DFT results

formula	symmetry	functional	electron effective mass m* [m_e]
O4SiSn	P2_1/c	PBE	0.26